Computed values

The (0 1 1) facet of WNi3 (space group Pmmn, #59) (no spin) was studied in r2SCAN+rVV10, where its E_surf equals 3.2 J m-2. Within DFT-r2SCAN, the (2 0 1) facet of Fe2Co5Ga (space group Pbam, #55) is found to have an electron work function of 4.7 eV. The (1 0 1) facet of TiGaAl2 (space group I4/mmm, #139) was studied in DFT-r2SCAN, where its E_surf equals 1.7 J m-2. The (3 3 2) facet of Zr4CuAl (space group I422, #97) was studied in DFT-r2SCAN, where its electron work function equals 3.9 eV. CuIn31Sn16Se16 (space group P2, #3) was studied in r2SCAN+rVV10, where its bulk modulus B0 equals 42 GPa. Within DFT-HSE06, La2OS2 (space group P21/c, #14) is found to have a ΔEf of -2.9 eV per atom. Within DFT-r2SCAN, Ca26Hg(O2)27 (space group I4/mmm, #139) is found to have a magnetization M of 0.0 μ_B/atom. Ga7AlBi8 (space group F-43m, #216) was studied in DFT-r2SCAN, where its ΔEf equals 0.0 eV per atom. HgZnGe2Sb4 (space group I-4, #82) was studied in r2SCAN+rVV10, where its calculated energy band gap equals 0.0 eV. Within r2SCAN+U ΔSCF, scaled to measurement, cubic yttria is found to have an est. first 4f-to-5d transition energy of Ce(III) in absorption of 2.41 eV. Li4Ca2MgSi2N6 (space group C2/m, #12) was studied in r2SCAN+rVV10, where its cell volume per atom equals 11 Å^3/atom. The (1 1 0) facet of cubic antiperovskite Ca3SnO was studied in DFT-r2SCAN (remark: on (110), N next to Ca, H to O), where its EFS(NH3 dissociation, adjacent fragments, r²SCAN) equals -0.75 eV. The (010) surface of La7Pb3O2 (space group Cmmm) was studied in RPBE, where its RPBE adsorption energy of O equals -1.35 eV, its RPBE adsorption energy of C equals 2.83 eV and its ΔE_C* − ΔE_O* (RPBE) equals 4.18 eV. Ba16FeGe15Si16 (space group R3, #146) was studied in r2SCANh, where its calculated energy band gap equals 0.5 eV. Within r2SCAN, against HSE06's band edges, Mg on the Sb site in La3Sb5O12 (space group I-43m, #217) is found to have a depth of the donor charge transition level from the CBM of 3.08 eV and an acceptor ionization energy of 1.24 eV. Within DFT-r2SCAN, Fe3Pt4Ag (space group P4/mmm, #123) is found to have a maximum atomic magnetic moment μ_max of 3.43 μB, a saturation magnetization of 1.15 T, an absolute value of the spin polarization at EF of 43 % and an energy by which FM order is favored over the best competing order of 22 meV per magnetic atom.